{"formula": "Si segregant at the Σ3 (111)[1-10] STGB in bcc Ta", "case": "Ta substitutional site, 1.4 Å off the boundary plane, 1 solute/0.76 nm²", "xc": "r2SCAN meta-GGA", "remark": "this method missed its lab check", "energy change on moving the solute from a substitutional site in bulk Ta to the segregation site [eV]": -0.76}